Simulation summary

When the (103) surface plane of PtSmSi [I4_1md] is calculated with r2SCAN, the surface energy is 1.51 J/m2. When AlHo3C3 [Pnma] is calculated with r2SCAN+D4 (remark: 4f levels left out), the calculated band gap is 0.07 eV. We ran r2SCAN+rVV10 on Mo11RuHf6O48 [Cm] (remark: the magnetic order is undecided) and found that its magnetic moment is 0.03 μB/atom. When a Li-on-Ga substitution in BiGa2P [I-42d] is calculated with r2SCAN, against HSE06's band edges, the defect's deepest level, from the nearer band edge is 0.12 eV.